{"formula": "a parallel bilayer of HfS2 in AbC BcA stacking", "case": "sites lettered from the bottom, anions in capitals", "xc": "rev-vdW-DF2", "remark": "not checked against measurements; sensitive to the choice of valence shells", "stacking energy relative to AbC AbC [meV per unit cell]": 26.16, "interlayer separation measured between the facing planes of atoms [angstrom]": 3.094}